| Formula | Space group | Case | Method | Remark | Result |
|---|---|---|---|---|---|
| tantalum carbide Ta2C | P-3m1, no. 164 | vacancy-mediated migration of Ir, Ta-site substitutional–vacancy pair, vacancy also on the Ta site | RPBE on r2SCAN geometries | not checked against measurements; activation energies built on it missed their lab check | E_m in the (001) plane 2.70 eV; upper limit on the migration energy for diffusion in all three dimensions 3.31 eV; maximum saddle-point energy of the dopant-moving jumps, with the lowest dopant–vacancy pair as zero 2.53 eV |
| gaseous Ni(CNMe) | - | name: (methyl isocyanide)nickel | binary-encounter-Bethe (BEB) theory on G0W0 levels//ωB97X-D3(BJ) | not checked against measurements | total ionization cross section at an incident electron energy of 8 eV 0.816 Å²; total ionization cross section at an incident electron energy of 10 eV 1.69 Å²; total ionization cross section at an incident electron energy of 12 eV 2.44 Å²; total ionization cross section at an incident electron energy of 15 eV 3.78 Å²; total ionization cross section at an incident electron energy of 20 eV 6.07 Å²; total ionization cross section at an incident electron energy of 30 eV 9.39 Å² |
| clean (2 × 1) Si(001) surface | - | band of the symmetric Ge-H stretch of GeH2 bonded to two Ge (one mode per cell) at the reacting site after the step Ge2H6(g) → Ge2H5* + H* (at the two atoms of one dimer (bare Si and bare Ge)), simulation cell of 2.4 nm² | r2SCAN+rVV10 | the product may have lower forms | ⟨d⟩ of the stretching bonds 1.533 angstrom; longitudinal Cartesian force constant between the bonded atoms 15.6 eV/Å² |
| solid Zr(C11H20N3)(iPr-guan)(NMe2)2 (C11H20N3 has SMILES CC(C)(C)n1ccn(C(C)(C)C)c1=[N-]) | - | molecular crystal (space group P212121, 4 formula units/primitive cell), hypothetical packing transplanted from the Ti analogue | rev-vdW-DF2 | - | ρ 1.215 g/cm^3; minimum cell length 11.398 angstrom; median of the three unit-cell edge lengths 14.378 angstrom; length of the longest crystallographic axis 18.144 angstrom |
| threefold-coordinated Ge atom with one dangling bond and three Ge neighbours, near the interface between HfO2 and Ge(001) | - | 0.7 Å into the Ge from interface 2, the lower (001) face of Ge against HfO2, total charge 0, reaction: Ge-H → bare Ge + H on a nearby anion | r2SCAN meta-GGA | one path at one site in one model; not checked against measurements | forward energy barrier 0.67 eV; back-reaction barrier, E_b,rev 1.34 eV; E_FS − E_IS -0.66 eV |
| MgCl2(10-14) | - | ligand transfer Cl* + Hdmae → dmae* + HCl (dmae = 2-dimethylaminoethoxide), which hands dmae to a top Mg atom (originally bonded to 5 Cl), 1.56 nm² cell | r2SCAN+rVV10 | not checked against measurements | adsorption energy before reaction (negative if bound) -1.52 eV; ΔE_rxn (separated reactants → adsorbed products, before desorption) -0.71 eV; reaction energy ΔE = E(separated products) − E(separated reactants), lowest-energy surface structure found -0.70 eV |
| amorphous Al2O3 on amorphous InGaZnO4 | - | Sn on Ga's site with added H (charge +2; 2.0 Å into the amorphous InGaZnO4 from the interface; nearest its centre are O at 1.5 Å, O at 1.7 Å and H at 1.8 Å) in a stack | PBEsol on HSE06 geometries | atoms' shifts narrowly missed their lab check; one small model of the interface; includes a wider rearrangement of the stack | change in initial-state O 1s binding energy caused by the defect at one atom 1.5 Å from its centre 0.66 eV; change in initial-state O 1s binding energy caused by the defect at one atom 1.7 Å from its centre 0.20 eV; change in initial-state O 1s binding energy caused by the defect at one atom 2.1 Å from its centre 1.54 eV; change in initial-state Zn 2p binding energy caused by the defect at one atom 2.2 Å from its centre 0.67 eV; change in initial-state O 1s binding energy caused by the defect at one atom 2.4 Å from its centre 0.75 eV; change in initial-state Ga 2p binding energy caused by the defect at one atom 2.9 Å from its centre 0.41 eV |
| 3C-SiC | F-43m | B on C's site next to interstitial H, 3C polytype, charge 0, C2v symmetry, local vibrational mode: the highest of 3, mainly a stretch of B-H | r2SCAN meta-GGA | - | fraction of the mode's kinetic energy localized on the defect's H atom 0.92; fraction of the mode's kinetic energy localized on the defect's B atom 0.08; angle between ⟨100⟩ and the displacement of the defect H atom 0 ° |
| monoclinic ZrO2 | P21/c | Hf on Zr's site next to Ta on Zr's site, charge 0, spin 1/2, about C1 symmetry, nucleus: O with 1 Ta at 2.15 Å and 3 Zr at 2.18 to 2.29 Å, 2.15 Å from the atom with the most spin | r2SCAN on HSE06 geometries | in a test radical the isotropic part was over 25% off the all-electron value | isotropic ¹⁷O hyperfine constant A_iso -2.10 MHz; uniaxial hyperfine constant b of the oxygen-17 nucleus (A∥ = a + 2b) -3.95 MHz |
| antiferrodistortive SrTiO3 | - | Cr-on-Ti substitution, charge 0, spin 1, about C1 symmetry, nucleus: Cr with 6 O at 1.80 to 2.01 Å, part of the defect and with the most spin | HSE06 hybrid DFT | not checked against measurements; some of the distortion may be the host's own | ⁵³Cr quadrupolar coupling constant C_Q 27.8 MHz; asymmetry of the EFG tensor 0.20 |
| Mg adatom on θ-TaN(0001) with 1 ML NH at the next N sites | - | - | r2SCAN+rVV10 | this method missed its lab check on barriers; the program warned about an electronic state; the slab's magnetism may be an artefact; an idealized termination | E_d (hopping, easiest direction) 0.692 eV |
| intermetallic RuAl | Pm-3m, no. 221 | fluorine atoms randomly occupying ruthenium lattice sites, c = 6.1/100 per lattice site, or 12% relative to Ru sites only | DFT (PBEsol) | many defects may have changed form on relaxing; not fully relaxed | typical F–F nearest-neighbor distance 3.73 angstrom; typical d_NN(F→Ru) 2.39 angstrom; typical d_NN(F→Al) 1.94 angstrom; typical Ru–Ru nearest-neighbor distance 2.93 angstrom; typical d_NN(Ru→Al) 2.54 angstrom; typical Al–Al nearest-neighbor distance 2.91 angstrom |